DFT results

Calculations on fluorine adatom on free-standing single-layer 1T-SnS₂ with rev-vdW-DF2 (remark: the same atoms are lower as another defect; not checked against measurements) yield a defect formation energy in the neutral charge state, with the chemical potential set by F₂ gas of -0.78 eV. Calculations on Mo-site Al in free-standing 2H-MoTe₂ single layer with HSE06 hybrid DFT (remark: a lower bound, as the guest's own compounds aren't counted; not checked against measurements) yield a neutral dopant formation energy in Mo-rich conditions with fcc Al as the dopant reference of 2.24 eV and a neutral dopant formation energy in Te-rich conditions with fcc Al as the dopant reference of 1.24 eV.